Simulation summary

Nb₂OsB₂ [P4/mnc, No. 128]; r2SCAN; field gradient Vzz (Os): -3.69 ×10²¹ V/m²; field gradient's asymmetry (Os): 0.00
Y₃Au₂Al₇ [Cmmm, No. 65]; r2SCAN; field gradient Vzz (Au): 2.95 ×10²¹ V/m²; field gradient's asymmetry (Au): 0.67; quadrupole coupling size (Au): 39.0 MHz; highest NQR line (Au): 20.9 MHz
tetragonal LaOF [P4/nmm], F on O's site, in the growth that favours it most; r²SCAN with HSE06 band edges (remark: further charges may be stable); formation energy with Fermi level at valence band top (charge +1): -4.68 eV
Mg2SiO4 [P-3m1], O vacancy, site 6i at 0.19 0.81 0.22, in the growth that favours it most; r²SCAN with HSE06 band edges (remark: further charges may be stable); formation energy with Fermi level at valence band top (charge +2): -5.14 eV; formation energy with Fermi level at valence band top (charge +1): -1.61 eV; formation energy with Fermi level at valence band top (charge 0): 1.78 eV
RbAuH₂F₈ [C2/m, No. 12]; r²SCAN+rVV10; field gradient Vzz (Au): 2.73 ×10²¹ V/m²; field gradient's asymmetry (Au): 0.59
Bi₆GeTe₁₀ [R-3m, No. 166], p-type transport; HSE06 with spin–orbit coupling; Seebeck coefficient at 900 K (doping 1e+18 per cm³): -8 μV/K
Co₃Ru [P-6m2, No. 187]; r2SCAN; rms displacement along one axis at 298 K (Co): 0.071 Å; rms displacement along one axis at 298 K (Ru): 0.057 Å
Ba₃Al₂P₄ [Pnma, No. 62]; HSE06 with spin–orbit coupling; undoped carriers of each sign (900 K): 1.2e+15 per cm³